Formula; Symmetry; Method; Result
potassium sodium magnesium fluoride K4NaMg3F12; Im-3m, #229; r2SCAN meta-GGA; "unscreened Drude plasma energy 0.96 eV; lowest-energy plasmon 0.77 eV; width of the transparent window on the high-energy side of the plasmon 10.68 eV; α_s (opaque sample) 94 %; daylight transmission at 10 nm thickness 99 %; mean imaginary part of the interband dielectric function from 800 to 2500 nm 0.28"
Ti3Zn; I4/mmm; r2SCAN meta-GGA; "unscreened Drude plasma energy 2.70 eV; lowest-energy plasmon 15.64 eV; localised surface plasmon Q factor (−ε_1/ε_2) for 633 nm light 0.09; α_s (opaque sample) 40 %; daylight transmission at 10 nm thickness 21 %; mean imaginary part of the interband dielectric function from 800 to 2500 nm 44"
LiCuAu2 intermetallic; P4/mmm, #123; r2SCAN meta-GGA; "unscreened Drude plasma energy 7.48 eV; lowest of the three principal unscreened plasma energies 6.36 eV; localised surface plasmon Q factor (−ε_1/ε_2) for 633 nm light 2.1; α_s (opaque sample) 20 %; daylight transmission at 10 nm thickness 44 %; hyperbolic window width 0.00 eV"
Sc6NiRu5 intermetallic; Immm, #71; r2SCAN meta-GGA; "unscreened Drude plasma energy 5.95 eV; lowest of the three principal unscreened plasma energies 5.58 eV; lowest-energy plasmon 11.12 eV; α_s (opaque sample) 42 %; daylight transmission at 10 nm thickness 35 %; hyperbolic window width 0.00 eV"
Pt3GaSi2; P21/m; r2SCAN meta-GGA; "unscreened Drude plasma energy 4.05 eV; lowest of the three principal unscreened plasma energies 3.40 eV; lowest-energy plasmon 19.36 eV; α_s (opaque sample) 43 %; daylight transmission at 10 nm thickness 26 %; hyperbolic window width 0.00 eV"
LaMg4Ru intermetallic; Pmma, #51; r2SCAN meta-GGA; "unscreened Drude plasma energy 3.44 eV; lowest of the three principal unscreened plasma energies 2.81 eV; lowest-energy plasmon 11.36 eV; localised surface plasmon Q factor (−ε_1/ε_2) for 633 nm light 0.28; α_s (opaque sample) 38 %; daylight transmission at 10 nm thickness 29 %"
titanium silver silicide Ti4AgSi4; C2/m, #12; r2SCAN meta-GGA; "unscreened Drude plasma energy 2.66 eV; lowest of the three principal unscreened plasma energies 2.47 eV; lowest-energy plasmon 17.80 eV; α_s (opaque sample) 46 %; daylight transmission at 10 nm thickness 27 %; hyperbolic window width 0.00 eV"
Pt2Al3 intermetallic; P-3m1, #164; r2SCAN meta-GGA; "unscreened Drude plasma energy 5.54 eV; lowest of the three principal unscreened plasma energies 4.31 eV; α_s (opaque sample) 48 %; daylight transmission at 10 nm thickness 34 %; mean imaginary part of the interband dielectric function from 800 to 2500 nm 11"
LaAu5In; P4/nmm; r2SCAN meta-GGA; "unscreened Drude plasma energy 4.65 eV; lowest of the three principal unscreened plasma energies 4.59 eV; lowest-energy plasmon 10.78 eV; localised surface plasmon Q factor (−ε_1/ε_2) for 633 nm light 0.27; α_s (opaque sample) 38 %; daylight transmission at 10 nm thickness 25 %"
Y8InSb3Te4; R-3m, #166; r2SCAN+rVV10; "unscreened Drude plasma energy 3.27 eV; lowest-energy plasmon 15.17 eV; α_s (opaque sample) 62 %; daylight transmission at 10 nm thickness 45 %; hyperbolic window width 0.00 eV; mean imaginary part of the interband dielectric function from 800 to 2500 nm 11"
Sc3RhIn2GaGe2; Amm2, #38; r2SCAN meta-GGA; "unscreened Drude plasma energy 2.69 eV; lowest-energy plasmon 14.67 eV; α_s (opaque sample) 50 %; daylight transmission at 10 nm thickness 20 %; hyperbolic window width 0.00 eV; mean imaginary part of the interband dielectric function from 800 to 2500 nm 17"
zirconium silver carbide Zr4AgC3; P63/mmc, #194; r2SCAN meta-GGA; "unscreened Drude plasma energy 2.73 eV; lowest of the three principal unscreened plasma energies 2.05 eV; lowest-energy plasmon 14.62 eV; α_s (opaque sample) 48 %; daylight transmission at 10 nm thickness 32 %; hyperbolic window width 0.00 eV"
Sc3Ni2Ru intermetallic; P4/mmm, #123; r2SCAN meta-GGA; "unscreened Drude plasma energy 4.60 eV; lowest-energy plasmon 12.64 eV; localised surface plasmon Q factor (−ε_1/ε_2) for 633 nm light 0.18; α_s (opaque sample) 42 %; daylight transmission at 10 nm thickness 41 %; hyperbolic window width 0.00 eV"
V2W3Cr2 intermetallic; R-3m, #166; r2SCAN meta-GGA; "unscreened Drude plasma energy 5.34 eV; lowest of the three principal unscreened plasma energies 4.90 eV; lowest-energy plasmon 10.98 eV; α_s (opaque sample) 37 %; daylight transmission at 10 nm thickness 15 %; hyperbolic window width 0.00 eV"
ScMg3Ag2 intermetallic; P63/mmc, #194; r2SCAN meta-GGA; "unscreened Drude plasma energy 4.40 eV; lowest of the three principal unscreened plasma energies 4.29 eV; lowest-energy plasmon 10.21 eV; localised surface plasmon Q factor (−ε_1/ε_2) for 633 nm light 0.35; α_s (opaque sample) 33 %; daylight transmission at 10 nm thickness 30 %"
HfTiMoRh; F-43m; r2SCAN meta-GGA; "unscreened Drude plasma energy 5.09 eV; lowest-energy plasmon 13.49 eV; α_s (opaque sample) 39 %; daylight transmission at 10 nm thickness 17 %; mean imaginary part of the interband dielectric function from 800 to 2500 nm 36"
Sr4Mg3Zn2; C2/m; r2SCAN meta-GGA; "unscreened Drude plasma energy 3.28 eV; lowest of the three principal unscreened plasma energies 2.47 eV; lowest-energy plasmon 9.20 eV; localised surface plasmon Q factor (−ε_1/ε_2) for 633 nm light 1.2; α_s (opaque sample) 29 %; daylight transmission at 10 nm thickness 45 %"
Mg4RhPt3 intermetallic; I4/mmm, #139; r2SCAN meta-GGA; "unscreened Drude plasma energy 5.67 eV; lowest of the three principal unscreened plasma energies 5.50 eV; lowest-energy plasmon 15.74 eV; localised surface plasmon Q factor (−ε_1/ε_2) for 633 nm light 0.65; α_s (opaque sample) 31 %; daylight transmission at 10 nm thickness 27 %"
scandium iridium carbide Sc3IrC4; Immm, #71; r2SCAN meta-GGA; "unscreened Drude plasma energy 3.70 eV; lowest of the three principal unscreened plasma energies 1.61 eV; lowest-energy plasmon 14.19 eV; α_s (opaque sample) 57 %; daylight transmission at 10 nm thickness 32 %; hyperbolic window width 0.51 eV"
lanthanum gold silicide LaAuSi; P-6m2, #187; r2SCAN meta-GGA; "unscreened Drude plasma energy 3.01 eV; lowest of the three principal unscreened plasma energies 2.34 eV; lowest-energy plasmon 13.29 eV; α_s (opaque sample) 51 %; daylight transmission at 10 nm thickness 39 %; hyperbolic window width 0.00 eV"
V2Mo2Al3; R-3m; r2SCAN meta-GGA; "unscreened Drude plasma energy 3.28 eV; lowest of the three principal unscreened plasma energies 2.67 eV; lowest-energy plasmon 19.79 eV; α_s (opaque sample) 40 %; daylight transmission at 10 nm thickness 16 %; hyperbolic window width 0.00 eV"
Ag2InGa2 intermetallic; C2/m, #12; r2SCAN meta-GGA; "unscreened Drude plasma energy 7.19 eV; lowest of the three principal unscreened plasma energies 5.94 eV; lowest-energy plasmon 10.67 eV; localised surface plasmon Q factor (−ε_1/ε_2) for 633 nm light 0.79; α_s (opaque sample) 24 %; daylight transmission at 10 nm thickness 16 %"
Fe5Ir3 intermetallic; Cmmm, #65; r2SCAN meta-GGA; "unscreened Drude plasma energy 4.66 eV; lowest of the three principal unscreened plasma energies 4.56 eV; lowest-energy plasmon 21.28 eV; α_s (opaque sample) 40 %; daylight transmission at 10 nm thickness 22 %; hyperbolic window width 0.00 eV"
strontium iridium palladium germanide SrIrPdGe2; I-4m2, #119; r2SCAN meta-GGA; "unscreened Drude plasma energy 4.30 eV; lowest of the three principal unscreened plasma energies 3.91 eV; lowest-energy plasmon 14.47 eV; localised surface plasmon Q factor (−ε_1/ε_2) for 633 nm light 0.23; α_s (opaque sample) 45 %; daylight transmission at 10 nm thickness 40 %"